{"formula": "α-cristobalite SiO₂(101) with a surface F concentration of 4.9 × 10¹⁴ atoms/cm²", "case": "etch step (*O)3SiF + HCl(g) → (*O)2SiClF + *OH (HCl breaking the Si-O back bond), computational cell spanning 1.63 nm² in the surface plane", "xc": "transition-state theory on HSE06-D3(BJ)//r2SCAN+rVV10 with a ωB97M-V cluster correction", "remark": "r2SCAN+rVV10 missed its lab check on barriers", "log10(r/s⁻¹) for barrier crossing per vacant site from the gas at 1 Torr and 25 °C": -21.7, "log10(r/s⁻¹) for barrier crossing per vacant site from the gas at 1 Torr and 250 °C": -11.4, "log10(r/s⁻¹) for barrier crossing per vacant site from the gas at 1 Torr and 600 °C": -5.8, "log₁₀ of the surface reaction rate constant k (s⁻¹) from the adsorbed state at 25 °C": -16.4, "log₁₀ of the surface reaction rate constant k (s⁻¹) from the adsorbed state at 250 °C": -5.0}
{"formula": "HfZrO₄ (HZO)", "sg": "Pc, monoclinic", "case": "substitutional Mg impurity at the Hf site, total magnetic moment 0 μB for q = 0 and 1 μB for q = -1", "xc": "HISS", "remark": "the same atoms are lower as another defect; one charge is never the lowest (negative U); one vibration describes it poorly; such values missed their lab check", "ħω_eff, charge state q = 0, along the 0/-1 configuration coordinate [meV]": 86, "ħω_eff, charge state q = -1, along the 0/-1 configuration coordinate [meV]": 38}
{"formula": "reaction SiCl* + H* → HCl* + Si* on Ru/Si-terminated CsCl-type RuSi(110)", "xc": "rev-vdW-DF2", "remark": "this method missed its lab check", "activation barrier from reactants adsorbed at infinite separation [eV]": 1.55}
{"formula": "As–Cs pair (neutral atoms, isolated)", "case": "zero of energy at infinitely separated atoms, lowest electronic state obtained", "xc": "scalar-relativistic CCSD(T)", "remark": "not checked against measurements", "interaction energy at a separation of 2.2 Å [eV]": 1.872, "interaction energy at a separation of 2.4 Å [eV]": 0.718, "interaction energy at a separation of 2.6 Å [eV]": -0.072, "interaction energy at a separation of 2.8 Å [eV]": -0.635}
{"formula": "gaseous WF5(NHMe2)", "case": "name: (dimethylamine)pentafluorotungsten", "xc": "ωB97M-V//ωB97X-D3(BJ)", "remark": "not checked against measurements", "adiabatic IE [eV]": 7.99}
{"formula": "O–Ba pair (neutral atoms, isolated)", "case": "zero of energy at infinitely separated atoms, lowest electronic state obtained", "xc": "scalar-relativistic MP2", "remark": "not checked against measurements", "interaction energy at a separation of 0.2 Å [eV]": 8069.9, "interaction energy at a separation of 0.25 Å [eV]": 4966.5, "interaction energy at a separation of 0.3 Å [eV]": 3282.5, "interaction energy at a separation of 0.35 Å [eV]": 2289.1, "interaction energy at a separation of 0.4 Å [eV]": 1638.0, "interaction energy at a separation of 0.45 Å [eV]": 1186.2}
{"formula": "POF₂ + F⁻ channel of DEA to gaseous POF₃", "xc": "CCSD(T)//ωB97X-D3(BJ)", "remark": "not checked against measurements", "thermodynamic energy threshold E_thr at 0 K [eV]": 2.78}
{"formula": "isolated Ir(ads) at step B (triangular microfacet) of Rh(111)", "xc": "DFT (PBEsol)", "remark": "the adatom is metastable, as it's lower once it enters or rearranges the surface", "distance to the nearest Rh atom at the step's foot [Å]": 2.49, "AIM atomic charge at the step's foot [e]": -0.15, "magnitude of the Hirshfeld spin moment at the step's foot [μ_B]": 0.00}
{"formula": "low-density amorphous structure of InGaZnO₄ at 5.53 grams per cubic centimetre", "case": "O atom (bonded to 2 In and 1 Ga at 1.85 to 2.12 Å), melt-quench model no. 1, without defects", "xc": "LAK on r2SCAN geometries", "remark": "such values missed their lab check; a learned potential made the glass", "¹⁷O C_Q [MHz]": 5.97}
{"formula": "amorphous In-Zn oxide (In:Zn = 1:1)", "case": "O atom (bonded to 1 In and 3 Zn; to 2 In and 2 Zn without the defect; 3.06 Å from the defect) at an O vacancy (charge +2; the missing O was bonded to 1 In and 3 Zn; nearest metals Zn at 2.3 Å, Zn at 2.3 Å, Zn at 2.5 Å, In at 2.5 Å and Zn at 3.0 Å)", "xc": "HSE06 on r2SCAN geometries", "remark": "such values missed their lab check; a learned potential made the glass", "¹⁷O C_Q [MHz]": 2.15}
{"formula": "W (110), bare", "case": "reaction MeSO3H → CH3O3S* + H* (by C-H scission; MeSO3H = methanesulfonic acid), cell footprint 1.13 nm²", "xc": "rev-vdW-DF2//r2SCAN+rVV10", "remark": "r2SCAN+rVV10 missed its lab check on barriers; a lower path may exist", "transition-state level, with the zero of energy at the separated reactants [eV]": -0.42}
{"formula": "diamond cubic Si", "sg": "Fd-3m", "case": "Se on Si's site next to interstitial Cl, charge +1, Cs symmetry, local vibrational mode: the only one, mainly a stretch of Si-Cl", "xc": "DFT (r2SCAN)", "isotope shift of the harmonic wavenumber (³⁷Cl in place of ³⁵Cl at the defect's Cl) [cm-1]": -6.8, "Δω_harm (²⁸Si→³⁰Si, one Si at 2.05 Å from defect Cl) [cm-1]": -7.9}
{"formula": "RhSi (rhodium silicide)", "sg": "Pnma, orthorhombic", "case": "Si-rich by 0.2 at.%", "xc": "r2SCAN + transition-state theory with r2SCAN vibrations", "remark": "this method missed its lab check on diffusion in compounds; a lower path may exist", "Arrhenius activation energy of the c-axis mass-transport diffusion coefficient of Si (not the tracer coefficient) at 300 °C [eV]": 1.92, "log10 of the mass-transport (non-tracer) diffusion coefficient of Si along the c axis in cm²/s at 100 °C": -28.2, "log10 of the mass-transport (non-tracer) diffusion coefficient of Si along the c axis in cm²/s at 300 °C": -19.1, "log10 of the mass-transport (non-tracer) diffusion coefficient of Si along the c axis in cm²/s at 400 °C": -16.6, "Arrhenius pre-exponential term for net Si transport diffusivity along [001], not tracer diffusivity [cm²/s]": 0.006, "activation volume of the non-tracer, net-transport diffusivity of Si in the [001] direction [atomic volumes]": 0.10}
{"formula": "combined attack of HF and H₃O⁺ on Si(OH)₂F-OH with Si–O bond breaking in aqueous medium", "case": "3 more waters included explicitly, 1 mol dm⁻³ etchant with its components already associated, proceeds associatively", "xc": "ωB97M-V/SMD//B3LYP-D4", "remark": "this method missed its lab check", "electronic energy change from the isolated reactants to the product complex [kJ mol⁻¹]": -72.3}
{"formula": "rutile TiO2", "sg": "P42/mnm", "case": "interstitial Cl", "xc": "DD-RSH-CAM", "remark": "the guest may have taken a host atom's site", "nearest-neighbour Cl–Ti distance, charge state +1 [Å]": 2.31, "nearest-neighbour Cl–Ti distance, charge state -1 [Å]": 2.33}
{"formula": "H₂CO₃(aq)", "case": "singlet, protonated at O ×2; ligand, in any protonation state: carbonate", "xc": "ωB97M-V/SMD//B3LYP-D4 with no outer waters", "E_HOMO [eV]": -11.408, "lowest virtual orbital energy εL (possibly a diffuse state) [eV]": 0.817, "solvation energy from a continuum solvent model [kJ mol⁻¹]": -45.3, "magnitude of the dipole moment [D]": 4.69}
{"formula": "the reaction CH2NHC* → CHNHC* + H* on Ru(10-11)", "xc": "rev-vdW-DF2", "length of the breaking C-H bond in the transition state [Å]": 1.59, "ν‡ (magnitude of the imaginary frequency, fixed slab) [cm-1]": 872, "net Bader charge of the adsorbate at the transition state [e]": -0.81, "ZPE(TS) − ZPE(reactant state) [eV]": -0.16}
{"formula": "wurtzite zinc(II) oxide", "case": "substitutional Mo impurity at the Zn site, defect charge +4, conc. 1E20 cm-3, w/o free-carrier scattering, directional avg.", "xc": "HSE06 (partly with r2SCAN force constants) + T-matrix and Boltzmann transport", "remark": "the same calculation in r2SCAN missed its lab check on dopants that give free carriers; the defect's scattering is probably a little low; the change in the bonds probably reaches beyond the atoms calculated; rough, as an atom is too loosely held to be harmonic", "LTC at 300 K with a 20 nm boundary MFP [W/m·K]": 6.79, "LTC at 300 K with a 100 nm boundary MFP [W/m·K]": 9.74, "LTC at 300 K with a 1000 nm boundary MFP [W/m·K]": 13.2}
{"formula": "a-SiOCN containing 11 at.% H (Si₄₀O₄₀N₁₈C₁₀H₁₄ cell)", "case": "reaction Si-O + H2 → Si-H + H-O of one molecule with one Si-O bond, at one 1.66 Å bond picked for a low product, with the attacked Si bonded to 2 O, 1 N and 1 C, and the leaving O to 2 Si at an angle of 172° to the bond", "xc": "r2SCAN on r2SCAN+rVV10 geometries", "remark": "the same calculation in r2SCAN+rVV10 missed its lab check on reaction energies; the glass is a bond-switching model", "energy of the product minus that of the free molecule plus the empty glass [eV]": 0.11}
{"formula": "hydroxylated (111) surface of bixbyite-type In₂O₃, bearing 3.4 bridging OH groups per square nanometre", "case": "reaction O-H* + InCp → O-In* + CpH (first ligand exchange), cell cross-section 1.78 nm² parallel to the surface", "xc": "RPBE//r2SCAN+rVV10", "remark": "r2SCAN+rVV10 missed its lab check on barriers; a higher saddle may lie on the way; a lower path may exist", "surface reaction barrier from the adsorbed reactant, E_act [eV]": 1.37, "ΔE‡ measured from the infinitely separated reactants [eV]": 0.81, "reverse activation energy from the adsorbed products [eV]": 0.69}
{"formula": "bare m-HfO₂(-111) surface", "case": "etch step CF4(g) → CF3 (on 1 O) + F (on 1 Hf) (CF4 breaking its C-F bond), simulation cell with a 1.31 nm² cross-section parallel to the surface", "xc": "r2SCAN+rVV10", "remark": "not checked against measurements", "forward activation barrier starting from the adsorbed reactant [eV]": 2.00, "relative energy of the transition state, with the separated reactants as zero [eV]": 1.57, "activation barrier in the reverse direction [eV]": 3.79, "effective activation energy Ea,eff (largest uphill climb from any state to a later one) [eV]": 2.00}
{"formula": "bare Mo(110)", "case": "reaction SiMe3Cl → SiMe3* + Cl* (SiMe3Cl = chlorotrimethylsilane), 1.12 nm² cell", "xc": "optB88-vdW//r2SCAN+rVV10", "remark": "r2SCAN+rVV10 missed its lab check on barriers", "ETS − EIS, with the adsorbed state as initial state (IS) [eV]": 0.42, "transition-state level, with the zero of energy at the separated reactants [eV]": -0.34}
{"formula": "zinc-blende SiC (3C, F-43m) with 3.12% As substitution on the C sublattice (1.5×10²¹ dopants/cm³)", "case": "periodically repeated neutral dopants, lattice constants fixed at the undoped r2SCAN values, no SOC", "xc": "LAK on r2SCAN geometries", "remark": "the same calculation in HSE06 missed its lab check; the Fermi level is uncertain", "εF − εv [eV]": 2.449}
{"formula": "F on O's site in amorphous In-Ga-Zn oxide (In:Ga:Zn = 3:2:1)", "case": "at an O site originally bonded to Ga at 1.82 Å, Zn at 1.88 Å, In at 2.14 Å", "xc": "hybrid DFT (HSE06)", "remark": "a learned potential made the glass; not checked against measurements; one site in one model", "energy of reaction of ½F₂ with the oxygen vacancy of charge 0 to give a filled site of charge +1 (Fermi level at the bottom of the conduction band, negative if energetically favourable) [eV]": -4.51, "energy of reaction of ½F₂ with the oxygen vacancy of charge +2 to give a filled site of charge +1 (Fermi level at the bottom of the conduction band, negative if energetically favourable) [eV]": -4.47}